{"formula": "Ge3SiO8", "sg": "C2/m", "xc": "r²SCAN", "Hill shear modulus [GPa]": 164.2, "Young's modulus (Voigt–Reuss–Hill average) [GPa]": 408.0, "ν (Hill average)": 0.242, "polycrystalline longitudinal elastic wave velocity v_l [km/s]": 9.134, "polycrystalline transverse sound velocity [km/s]": 5.326}
{"formula": "tetragonal Co2 Ga1 Li1 Se4", "sg": "I-42m", "xc": "GGA-PBEsol", "Hill shear modulus [GPa]": 19.30, "Young's modulus (Voigt–Reuss–Hill average) [GPa]": 51.73, "maximum local spin moment [Bohr magnetons]": 1.747, "ν (Hill average)": 0.340, "polycrystalline longitudinal elastic wave velocity v_l [km/s]": 3.954}
{"formula": "tetragonal Al1 O4 Sr2", "sg": "I4/mmm", "xc": "GGA-PBEsol", "Hill shear modulus [GPa]": 60.33, "Young's modulus (Voigt–Reuss–Hill average) [GPa]": 155.4, "C11 [GPa]": 203.6, "C12 [GPa]": 60.13, "C13 [GPa]": 90.63, "C33 [GPa]": 216.1}
{"formula": "tetragonal Ca1 Pt2 Ti1 Y1", "sg": "I-4m2", "xc": "PET-OMAD-S (machine-learned potential)", "Hill shear modulus [GPa]": 18.39, "Young's modulus (Voigt–Reuss–Hill average) [GPa]": 51.79, "C11 [GPa]": 109.1, "C12 [GPa]": 82.89, "C13 [GPa]": 85.42, "C33 [GPa]": 124.8}
{"formula": "tetragonal Mo1 Rh2 Zn1", "sg": "P4/mmm", "xc": "PET-OMat-S (machine-learned potential)", "Hill shear modulus [GPa]": 99.64, "Young's modulus (Voigt–Reuss–Hill average) [GPa]": 257.0, "C11 [GPa]": 362.5, "C12 [GPa]": 111.2, "C13 [GPa]": 157.9, "C33 [GPa]": 260.2}
{"formula": "monoclinic Ag1 Al2 Pd1 Ta2", "sg": "C2/m", "xc": "EAM (force field)", "remark": "doubtful: it relaxed to a cell whose proportions differ from the given one's by over 8%", "Hill shear modulus [GPa]": 40.12, "Young's modulus (Voigt–Reuss–Hill average) [GPa]": 110.1, "ν (Hill average)": 0.372, "polycrystalline longitudinal elastic wave velocity v_l [km/s]": 4.395, "polycrystalline transverse sound velocity [km/s]": 1.982, "Debye temperature from elastic wave velocities [K]": 258.4}
{"formula": "monoclinic O4 S1 Sb4 Se1", "sg": "Pm", "xc": "MACE-MPA-0+D3(BJ) (machine-learned potential)", "Hill shear modulus [GPa]": 10.02, "Young's modulus (Voigt–Reuss–Hill average) [GPa]": 26.58, "maximum zone-centre phonon frequency ω_max of the modelled cell [cm^-1]": 538.0, "ν (Hill average)": 0.326}
{"formula": "monoclinic C6 Co3 Lu2 Sc1", "sg": "C2", "xc": "MACE-MPA-0 (machine-learned potential)", "Hill shear modulus [GPa]": 104.2, "Young's modulus (Voigt–Reuss–Hill average) [GPa]": 264.3, "maximum zone-centre phonon frequency ω_max of the modelled cell [cm^-1]": 1270, "ΔE_mix vs. Amm2 ScCoC2 and Amm2 LuCoC2 [meV/atom]": 9.578, "ν (Hill average)": 0.269, "polycrystalline longitudinal elastic wave velocity v_l [km/s]": 6.438}
{"formula": "tetragonal Bi3 Cs1 Zn4", "sg": "P4/mmm", "xc": "PET-MAD-S 1.6 (machine-learned potential)", "Hill shear modulus [GPa]": 10.88, "Young's modulus (Voigt–Reuss–Hill average) [GPa]": 28.20, "C11 [GPa]": 47.75, "C12 [GPa]": 7.94, "C13 [GPa]": 17.37, "C33 [GPa]": 28.74}
{"formula": "monoclinic Ba1 S6 W2", "sg": "C2/m", "xc": "PET-MAD-S 1.6 (machine-learned potential)", "Hill shear modulus [GPa]": 19.24, "Young's modulus (Voigt–Reuss–Hill average) [GPa]": 51.58, "ν (Hill average)": 0.340, "polycrystalline longitudinal elastic wave velocity v_l [km/s]": 3.960, "polycrystalline transverse sound velocity [km/s]": 1.949, "Debye temperature from elastic wave velocities [K]": 221.7}
{"formula": "trigonal Cd2 Mg2 S1 Se3", "sg": "P3m1", "xc": "MACE-MPA-0 (machine-learned potential)", "Hill shear modulus [GPa]": 15.46, "Young's modulus (Voigt–Reuss–Hill average) [GPa]": 41.48, "C11 [GPa]": 65.52, "C12 [GPa]": 37.07, "C13 [GPa]": 28.37, "C33 [GPa]": 73.58}
{"formula": "hexagonal As4 Ca3 P2 Sr3", "sg": "P-62m", "xc": "PET-OMAD-S (machine-learned potential)", "Hill shear modulus [GPa]": 25.51, "Young's modulus (Voigt–Reuss–Hill average) [GPa]": 64.72, "C11 [GPa]": 76.01, "C12 [GPa]": 32.48, "C13 [GPa]": 29.56, "C33 [GPa]": 84.07}
{"formula": "rhombohedral Ga1 Se2 Y1", "sg": "R-3m", "xc": "GGA-PBEsol", "Hill shear modulus [GPa]": 29.10, "Young's modulus (Voigt–Reuss–Hill average) [GPa]": 71.20, "C11 [GPa]": 80.02, "C12 [GPa]": 19.36, "C13 [GPa]": 28.08, "C33 [GPa]": 75.17}
{"formula": "MgCd3Zn2Se6", "sg": "P3m1", "xc": "PET-OMat-S (machine-learned potential)", "Hill shear modulus [GPa]": 17.75, "Young's modulus (Voigt–Reuss–Hill average) [GPa]": 47.34, "C11 [GPa]": 70.33, "C12 [GPa]": 36.49, "C13 [GPa]": 31.81, "C33 [GPa]": 85.40}
{"formula": "tetragonal Al1 Be1 Sc1 Se4", "sg": "I-4", "xc": "PET-OMAD-S (machine-learned potential)", "Hill shear modulus [GPa]": 13.97, "Young's modulus (Voigt–Reuss–Hill average) [GPa]": 37.43, "C11 [GPa]": 54.91, "C12 [GPa]": 26.62, "C13 [GPa]": 35.32, "C33 [GPa]": 46.61}
{"formula": "TiNb5N6", "sg": "P-62m", "xc": "PET-OMat-S (machine-learned potential)", "Hill shear modulus [GPa]": 162.4, "Young's modulus (Voigt–Reuss–Hill average) [GPa]": 414.6, "C11 [GPa]": 525.7, "C12 [GPa]": 209.3, "C13 [GPa]": 179.3, "C33 [GPa]": 592.7}